crystal; theory; remark; barrier height from the adsorbed reactant to the transition state [eV]
elementary step RuH(PF2)2(PF3)2* + * → RuH(PF2)2(PF3)* + PF3* on Ru(0001); RPBE//rev-vdW-DF2; "a bond is so stretched that an adsorbate may be little more than its pieces; the barrier may be far too high, as the path may not begin at the reactant's lowest pose; the path may not begin at the reactant's pose"; 0.63